## MgMn2Te4 [No. 141], neutral manganese-on-magnesium antisite, 28-atom cell
DFT-PBEsol results
N(E) within ~0.4 eV of E_F: 0.679 states/eV per atom
spin polarisation near the Fermi level: 8.83 %
M_tot per cell: 36.42 μ_B
largest single-site spin moment (m_max): 4.109 μ_B

## La8As3P3N [No. 166], neutral phosphorus vacancy defect, 30-atom cell
r2SCAN+SOC results
N(E) within ~0.4 eV of E_F: 0.644 states/eV per atom

## L10 AuCu [P4/mmm], Si substituting for Cu, 1 in 16
DFT-PBEsol results
N(E) within ~0.4 eV of E_F: 0.311 states/eV per atom

## Y2PtSi3 [No. 191], germanium on the silicon site, 1 in 12
r2SCAN+SOC results
N(E) within ~0.4 eV of E_F: 0.310 states/eV per atom

## Ca2RuAlO6 [No. 225]
DFT-PBEsol results
remark: not the ground state
N(E) within ~0.4 eV of E_F: 0.360 states/eV per atom
spin polarisation near the Fermi level: -3.34 %
largest single-site spin moment (m_max): 1.097 μ_B

## Ta2GaC MAX phase [No. 194], phosphorus on the carbon site, 1 in 8
DFT-PBEsol results
N(E) within ~0.4 eV of E_F: 0.401 states/eV per atom

## gamma2-Mn5Al8 [No. 160], magnesium on the aluminum site (next to 9 Al and 3 Mn), 1 in 16
AM05 results
N(E) within ~0.4 eV of E_F: 0.750 states/eV per atom
spin polarisation near the Fermi level: -12.07 %
M_tot per cell: 23.75 μ_B
largest single-site spin moment (m_max): 2.737 μ_B

## Al4N3P [P3m1], Se substituting for P, 1 in 4
DFT-PBEsol results
N(E) within ~0.4 eV of E_F: 0.128 states/eV per atom

## Ti3Mn8Ga [No. 156], magnesium on the titanium site (next to 12 Mn and 4 Ti), 1 in 9
DFT-HSE06 results
remark: doubtful: the cells may differ in a second way, such as a distortion that only some of them made, so their differences needn't come from the stated change
N(E) within ~0.4 eV of E_F: 0.493 states/eV per atom

## HfAuCu4 [No. 216], scandium on the hafnium site, 1 in 4
DFT-r2SCAN results
N(E) within ~0.4 eV of E_F: 0.430 states/eV per atom

## BaPbTa2O6 [No. 123]
DFT-r2SCAN results
N(E) within ~0.4 eV of E_F: 0.339 states/eV per atom

## Ta7Ag [No. 229]
DFT-r2SCAN results
N(E) within ~0.4 eV of E_F: 1.047 states/eV per atom
enthalpy of mixing ΔH_mix with respect to pure Im-3m tantalum and Im-3m silver: 135.4 meV/atom

## Zr5AlPb2 [C2/c]
DFT-PBEsol results
N(E) within ~0.4 eV of E_F: 0.958 states/eV per atom

## NbS [No. 156], sodium on the niobium site, 1 in 18
DFT-HSE06 results
remark: doubtful: the cell isn't fully relaxed
N(E) within ~0.4 eV of E_F: 0.460 states/eV per atom

## BaZn2 [No. 74]
WC results
N(E) within ~0.4 eV of E_F: 0.682 states/eV per atom

## NiAgIn4 [No. 123], neutral silver vacancy defect, 24-atom cell
r2SCAN+rVV10 results
N(E) within ~0.4 eV of E_F: 0.419 states/eV per atom